{"formula": "tetragonal CaY2O2 (101) surface", "sg": "I4/mmm, tetragonal", "case": "11.3 Å film", "xc": "DFT (PBEsol)", "workfunction [eV]": 2.60}
{"formula": "tetragonal KCuFCl2 (100) surface", "sg": "I4/mcm, tetragonal", "case": "10.5 Å film", "xc": "DFT (PBEsol)", "workfunction [eV]": 6.49}
{"formula": "monoclinic CaLa2Ni4Ga2 (010) surface", "sg": "C2/m, monoclinic", "case": "8.3 Å film", "xc": "DFT (PBEsol)", "workfunction [eV]": 3.30}
{"formula": "Ti2TaNbC4", "sg": "P4mm", "case": "(110) surface, 11.0 Å film", "xc": "hybrid DFT (HSE06)", "workfunction [eV]": 3.65}
{"formula": "hexagonal Au2Cu3In (10-10) surface", "sg": "P-62m, hexagonal", "case": "12.7 Å film", "xc": "DFT (PBEsol)", "workfunction [eV]": 4.87}
{"formula": "orthorhombic TaRu (110) surface", "sg": "Cmmm, orthorhombic", "case": "9.0 Å film", "xc": "DFT (r2SCAN)", "workfunction [eV]": 4.51}
{"formula": "monoclinic Ti2WCu4Al (100) surface", "sg": "P21/m, monoclinic", "case": "11.6 Å film", "xc": "rev-vdW-DF2", "workfunction [eV]": 3.53}
{"formula": "orthorhombic Au5Ag6Zn (001) surface", "sg": "Immm, orthorhombic", "case": "12.0 Å film", "xc": "BEEF-vdW", "workfunction [eV]": 4.74}
{"formula": "trigonal Ta3TiC2Sn2 (11-20) surface", "sg": "P3m1, trigonal", "case": "4.8 Å film", "xc": "DFT (r2SCAN)", "workfunction [eV]": 4.05}
{"formula": "CaPdIn2", "case": "(001) slab, about 8 Å thick, with Cd for the outermost In", "xc": "hybrid DFT (HSE06)", "workfunction [eV]": 3.83}
{"formula": "tetragonal Nb8Mn (100) surface", "sg": "I4/mmm, tetragonal", "case": "19.3 Å film", "xc": "optPBE-vdW", "workfunction [eV]": 3.97}
{"formula": "Ga2SnTe", "sg": "I-42d", "case": "(110) surface, 6.5 Å film", "xc": "DFT (PBEsol)", "workfunction [eV]": 4.55}
{"formula": "tetragonal YTi2Rh3 (110) surface", "sg": "P4/mmm, tetragonal", "case": "8.7 Å film", "xc": "DFT (r2SCAN)", "workfunction [eV]": 3.81}
{"formula": "trigonal Zr8NO2 (10-10) surface", "sg": "P-3m1, trigonal", "case": "11.7 Å film", "xc": "DFT (PBEsol)", "workfunction [eV]": 3.18}
{"formula": "Nb2WSi2", "sg": "P4/mbm", "case": "(101) surface, 9.3 Å film", "xc": "rVV10", "workfunction [eV]": 4.20}
{"formula": "Ba3As", "sg": "R-3m", "case": "(11-20) surface, 9.2 Å film", "xc": "DFT (PBEsol)", "workfunction [eV]": 2.34}
{"formula": "HfNi2Si2", "sg": "I4/mmm", "case": "(100) surface, 5.6 Å film", "xc": "DFT (r2SCAN)", "workfunction [eV]": 4.65}
{"formula": "tetragonal BaYCo4P4 (101) surface", "sg": "P4/mmm, tetragonal", "case": "14.1 Å film", "xc": "HISS", "workfunction [eV]": 4.64}
{"formula": "TiIr", "sg": "Cmcm", "case": "(010) surface, 4.1 Å film", "xc": "hybrid DFT (HSE06)", "workfunction [eV]": 4.41}
{"formula": "orthorhombic Y2Ni2Ga (100) surface", "sg": "Immm, orthorhombic", "case": "8.3 Å film", "xc": "HSE12s", "workfunction [eV]": 3.51}
{"formula": "monoclinic Pd5Te (010) surface", "sg": "C2/m, monoclinic", "case": "7.9 Å film", "xc": "DFT (PBEsol)", "workfunction [eV]": 4.58}
{"formula": "tetragonal Zr4CoNi (100) surface", "sg": "I422, tetragonal", "case": "12.7 Å film", "xc": "DFT (r2SCAN)", "workfunction [eV]": 2.86}
{"formula": "MnP-type ZrTe", "sg": "Pnma", "case": "(110) surface, 8.3 Å film", "xc": "r²SCAN+D3(BJ)-ATM+SOC", "remark": "doubtful", "workfunction [eV]": 3.76}
{"formula": "MgYPdAu", "case": "(110) film, about 12 Å thick, with Zn for the outermost Au", "xc": "WC", "workfunction [eV]": 2.89}